Computed values

WTi$_5$ [No. 155], lattice fixed to that of WAl$_5$; MACE-MPA-0 (machine-learned potential); lowest zone-centre optic mode frequency (negative when imaginary) 38.81 1/cm
kesterite CZTSe [No. 82], +1% (100) biaxial strain, out-of-plane dimension fixed; r2SCAN; elastic strain energy 1.961 meV atom⁻¹; avg. in-plane stress (+ = tension) 1.326 GPa
CsRbZnTe [No. 119]; r2SCAN+D3(BJ)-ATM; calculated energy band gap 2.1 eV
Na2NiO2 [P-3m1]; HSE06; net magnetization 0.3 Bohr magnetons per atom
AgCuAl$_3$ [No. 107]; mBEEF; average DOS within approximately ±0.2 eV of the Fermi level 0.331 states/eV per atom
CaMg [No. 65]; HSE06; calculated energy band gap 0.0 eV
AuC$_2$N$_3$ [No. 63], biaxially strained by +2.4% in the (001) plane; GW (G0W0 from PBE); calculated lowest direct band-gap energy E$_{dir}$ 4.343 eV
Sc$_3$NbO [No. 221]; PBEsol; K$_0$ 113 GPa
NiAsSe [No. 31]; PBEsol; average DOS within approximately ±0.2 eV of the Fermi level 0.535 states/eV per atom
CdHg2ZnTe3S [Cm]; HSE06; CBM effective mass 0.07 m_0
AuAgCl$_6$ [No. 148]; PBEsol; volume 24 Å³ per atom
ZrTi2Si6 [C222]; PBEsol; Debye temperature derived from elastic moduli 671.8 K